Computed values

Crystal	Method	q(Mo) (Hirshfeld, reactant 1) [e]	Reacting Si-Cl bond distance in reactant 2 [Å]	Mayer's bond order for the reacting silicon-chlorine bond in the second-listed reactant	Hirshfeld charge of the silicon atom in the second reactant [e]
homogeneous gas reaction MoOCl₃ + SiH₂Cl₂ → Mo(SiH₂ClO)Cl₄ (addition route)	ωB97X-D3(BJ)	0.76	2.04	1.18	0.35